Computed values

tetragonal Ga4PdRh3La2 (P-4m2)
functional: r2SCAN
mean Bader basin volume (La): 21.4 Å³
mean Bader basin volume (Rh): 21.9 Å³
mean Bader basin volume (Pd): 20.0 Å³
mean Bader basin volume (Ga): 15.3 Å³

fluorite-type strontium chloride (Fm-3m)
functional: r2SCAN+rVV10
mean Bader basin volume (Sr): 18.6 Å³
mean Bader basin volume (Cl): 31.7 Å³

Cs2SiPo3 (C2/m)
functional: r2SCAN+rVV10
mean Bader basin volume (Cs): 41.8 Å³
mean Bader basin volume (Si): 20.3 Å³
mean Bader basin volume (Po): 56.1 Å³

trigonal Al8HfSc3 (P3m1)
functional: r2SCAN
mean Bader basin volume (Sc): 12.5 Å³
mean Bader basin volume (Hf): 18.9 Å³
mean Bader basin volume (Al): 19.5 Å³

tetragonal Rh2FeSc (P4/mmm)
functional: r2SCAN
mean Bader basin volume (Sc): 9.3 Å³
mean Bader basin volume (Fe): 11.7 Å³
mean Bader basin volume (Rh): 19.1 Å³

monoclinic Ga3RhBa3 (C2/m)
functional: r2SCAN
mean Bader basin volume (Ba): 31.7 Å³
mean Bader basin volume (Rh): 27.1 Å³
mean Bader basin volume (Ga): 30.8 Å³

rhombohedral Au2RhBa6S (R3)
functional: r2SCAN
mean Bader basin volume (Ba): 37.2 Å³
mean Bader basin volume (Rh): 44.9 Å³
mean Bader basin volume (Au): 52.8 Å³
mean Bader basin volume (S): 38.6 Å³

rhombohedral Au3Ir3La8N (R-3m)
functional: r2SCAN
mean Bader basin volume (La): 24.7 Å³
mean Bader basin volume (Ir): 34.5 Å³
mean Bader basin volume (Au): 37.9 Å³
mean Bader basin volume (N): 17.6 Å³

orthorhombic Zr2P3O12 (Pbcn)
functional: r2SCAN
mean Bader basin volume (Zr): 10.0 Å³
mean Bader basin volume (P): 2.8 Å³
mean Bader basin volume (O): 17.6 Å³

hexagonal Pt3Yb5 (P63/mcm)
functional: r2SCAN
mean Bader basin volume (Yb): 18.0 Å³
mean Bader basin volume (Pt): 32.8 Å³

rhombohedral SnHgNa2I6 (R3)
functional: r2SCAN+rVV10
mean Bader basin volume (Na): 10.1 Å³
mean Bader basin volume (Hg): 30.5 Å³
mean Bader basin volume (Sn): 26.7 Å³
mean Bader basin volume (I): 51.8 Å³

ScHf2Ge2 (P4/mbm)
functional: r2SCAN
mean Bader basin volume (Sc): 12.0 Å³
mean Bader basin volume (Hf): 17.8 Å³
mean Bader basin volume (Ge): 23.8 Å³

tetragonal ScBa2HO3 (I4mm)
functional: r2SCAN
mean Bader basin volume (Ba): 25.1 Å³
mean Bader basin volume (Sc): 8.6 Å³
mean Bader basin volume (O): 15.0 Å³
mean Bader basin volume (H): 13.3 Å³

rhombohedral Fe2CrP3O12 (R-3c)
functional: r2SCAN+U
mean Bader basin volume (Fe): 7.5 Å³
mean Bader basin volume (Cr): 8.8 Å³
mean Bader basin volume (P): 2.8 Å³
mean Bader basin volume (O): 14.7 Å³

monoclinic C8H13NO6 (P21)
functional: r2SCAN+rVV10
mean Bader basin volume (C): 7.0 Å³
mean Bader basin volume (H): 5.3 Å³
mean Bader basin volume (O): 14.3 Å³
mean Bader basin volume (N): 6.5 Å³

orthorhombic Zn5AuTi6 (Cmmm)
functional: r2SCAN
mean Bader basin volume (Ti): 12.0 Å³
mean Bader basin volume (Au): 24.6 Å³
mean Bader basin volume (Zn): 18.1 Å³